First-principles data

LAK on r2SCAN geometries gives Si3Ge (space group P-4m2) in which In replaces 6.25% of the Ge atoms (7.5×10²⁰ cm⁻³) (ordered alloy, periodically repeated neutral dopants, lattice constants fixed at the undoped r2SCAN values, no SOC) (remark: not checked against measurements) a p/N_A of 1.
HSE06 on r2SCAN geometries gives GaAs (F-43m) with Zn on 3.7% of the Ga sites (8.1×10²⁰ cm⁻³) (periodic array of neutral dopants, at the undoped r2SCAN lattice, no spin-orbit coupling) (remark: not checked against measurements) a p/N_A of 1 and a theoretical intrinsic band gap of the host material of 1.318 eV.